DFT results

amorphous In-Ga-Zn oxide (In:Ga:Zn = 2:1:3), In atom (neighbours O at 2.13, 2.16, 2.19, 2.25 and 2.27 Å; H at 1.92 Å; nearest metal Zn at 3.20 Å; 1.92 Å from the defect) at an O vacancy holding two H (charge +2; as one H on metal and a hydroxyl; the missing O was bonded to 3 In and 1 Zn; nearest metals In at 2.1 Å, In at 2.1 Å, Zn at 2.5 Å, In at 2.6 Å and Zn at 3.2 Å)
functional: r2SCAN
remark: not checked against measurements; a learned potential made the glass; without the cell's charged background, about 0.2 eV higher per unit of positive charge; with the core hole its sign may differ
initial-state In 1s binding-energy shift (relative to its element's mean in the defect-free film): 0.53 eV
initial-state In 1s binding-energy shift (relative to the same atom without the defect): 0.75 eV

surface step Pt(CH3)F5* + H* → PtF5* + CH4* on the (111) face of platinum
functional: rev-vdW-DF2
remark: the saddle is only one stage's, and another may be higher; DFT didn't follow the whole path
Pt-C distance in the transition state (breaking bond): 2.18 Å
C-H distance in the transition state (forming bond): 1.39 Å
magnitude of the transition state's imaginary frequency (rigid slab): 1206 cm-1
net Bader charge on the adsorbate in the transition state: -0.84 e
zero-point correction to the forward barrier: -0.07 eV

a-InGaZnO4 model prepared by cooling at 3 K/ps, Zn atom (bonded to 4 O; 2.18 Å from the defect) at an O vacancy (charge 0; the missing O was bonded to 2 In and 2 Zn; nearest metals In at 1.9 Å, In at 1.9 Å, Zn at 2.2 Å, Zn at 2.3 Å and Ga at 3.4 Å)
functional: HSE06 on r²SCAN geometries
remark: such values missed their lab check; a learned potential made the glass
quadrupole coupling C_Q of ⁶⁷Zn: -26.0 MHz

adsorbed CH2 on θ-CuAl2(101) with mixed Al/Cu termination
functional: rev-vdW-DF2
remark: this method missed its lab check
formation energy (against CH4(g) and H2(g)): 1.09 eV

monoclinic zirconia, vacancy–aluminum complex (v_O–Al_Zr), charge +2, spin 1/2, on the O site with 3 Zr at a mean 2.09 Å, about C1 symmetry, nucleus: Al with 5 O at 1.85 to 1.91 Å, part of the defect, 1.86 Å from the atom with the most spin
functional: DD-PBE0 on HSE06 geometries
quadrupole coupling eQVzz/h of ²⁷Al: 5.32 MHz
net spin on the atom (in its Voronoi cell): -0.009 electrons

reaction Mo(HN(CH3)2)(N(CH3)2)2(NH2)* → Mo(N(CH3)2)2(NH2)* + HN(CH3)2* on Mo/N-terminated β-Mo2N(001)
functional: harmonic transition-state theory on RPBE//rev-vdW-DF2
remark: the program warned about an electronic state; only an estimate, as no saddle converged
log10 of the forward rate constant in s⁻¹ (200 °C): 8.3
log10 of the forward rate constant in s⁻¹ (300 °C): 9.2
log10 of the forward rate constant in s⁻¹ (400 °C): 9.9
log10 of the backward rate constant in s⁻¹ (300 °C, per site at unit coverages): -0.7

interstitial H in amorphous Ga-Zn oxide (Ga:Zn = 1:5), 150-atom sample no. 2
functional: r²SCAN + transition-state theory
remark: a learned potential made the glass; the activation energy is too high, to judge by measurements
log10 of the defect's diffusivity in cm²/s (charge +1, at 100 °C): -21.3
log10 of the defect's diffusivity in cm²/s (charge +1, at 200 °C): -17.0
log10 of the defect's diffusivity in cm²/s (charge +1, at 300 °C): -14.1
log10 of the defect's diffusivity in cm²/s (charge +1, at 400 °C): -12.1

a single Mn adatom at an A step (with a square microfacet) of Cu(111)
functional: r²SCAN+rVV10
remark: this method missed its lab check on metal adatoms
adsorption energy at the step's foot, from the free atom (negative if bound): -3.351 eV

amorphous oxide of In and Zn in the atomic ratio 1:3, O atom (bonded to 1 In and 2 Zn; to 2 In and 2 Zn without the defect; 2.80 Å from the defect) at an O vacancy holding one H (charge -1; as H on metal; the missing O was bonded to 3 In and 1 Zn; nearest metals Zn at 1.8 Å, In at 1.9 Å, Zn at 2.0 Å, In at 2.8 Å and In at 3.7 Å)
functional: r2SCAN
remark: such values missed their lab check; a learned potential made the glass; it may ionize in a larger cell; metals trap two of the electrons, and in HSE06 such forms are almost never as stable as charge +1; includes a lasting rearrangement of the glass
quadrupole coupling C_Q of ¹⁷O: 3.97 MHz
field-gradient asymmetry η: 0.20

β-ZrF4(100) with one added ZrF4 unit, reaction Zr(dmae)2* + F* + Hdmae(g) → Zr(dmae)3* + HF(g) (dmae = 2-dimethylaminoethoxide) at the added Zr atom (originally bonded to 6 F), 1.54 nm² cell
functional: rev-vdW-DF2//r²SCAN+rVV10
remark: not checked against measurements
reaction energy of the ligand's uptake: 0.03 eV

silicon vacancy near the interface of pseudomorphic silicon on Si0.75Ge0.25(001), depth 7.4 Å in Si (interface 1), site coordinated by 4 Si
functional: r2SCAN
remark: one site in one model; one charge is only metastable; the same calculation in HSE06 missed its lab check
transition level above valence band of Si0.75Ge0.25 (+2/+1): -0.24 eV
transition level above valence band of Si0.75Ge0.25 (+1/0): -0.13 eV
transition level above valence band of Si0.75Ge0.25 (-1/-2): 0.56 eV

the reaction SiH3N(CH3)2* → SiH2N(CH3)2* + H* on Si-terminated TaSi2(10-12) precovered with 6.5 I per nm², 1.53 nm² cell
functional: r²SCAN+rVV10//rev-vdW-DF2
remark: the same calculation in rev-vdW-DF2 missed its lab check on clean surfaces' barriers; the surface itself rearranges; the search may have missed a lower arrangement of the layer; it binds differently on the clean surface
energy of the transition state less that on the clean surface, both relative to the gas: 3.20 eV

SiCl3I* dissociation to SiCl2I* and Cl* on Mo/Si-terminated t-MoSi2(110)
functional: harmonic transition-state theory on r²SCAN+rVV10//rev-vdW-DF2
remark: the same calculation in rev-vdW-DF2 missed its lab check on barriers; the barrier may be too low, as DFT didn't follow the whole path
log10 of the forward rate constant in s⁻¹ (200 °C): 9.2
log10 of the forward rate constant in s⁻¹ (300 °C): 9.8
log10 of the forward rate constant in s⁻¹ (400 °C): 10.2
log10 of the backward rate constant in s⁻¹ (300 °C, per site at unit coverages): 3.9
log10 of the reaction probability per collision from the gas (300 °C): 0.0

diamond cubic silicon, substitutional selenium impurity, charge state q = 0
functional: r2SCAN
remark: rough, as its electronic state depends on the k-points
displacement of Se from the lattice site: 0.01 Å

niobium carbide (space group Fm-3m, cubic), cadmium-on-carbon substitution
functional: r2SCAN
remark: not checked against measurements
solution energy (against bulk Cd and diamond): 6.18 eV

single F atom on a freestanding 1H-WSe2 monolayer with one Se vacancy in the top surface
functional: rev-vdW-DF2 on r²SCAN+rVV10 geometries
remark: r2SCAN+rVV10 missed the one such barrier measured; bonds of the sheet break open; the atom probably desorbs more easily than it passes; partly strain, at r2SCAN+rVV10's lattice constant
barrier to pass through the sheet from where it lands (from above): 4.74 eV
barrier to pass through the sheet from where it lands (from below): 2.47 eV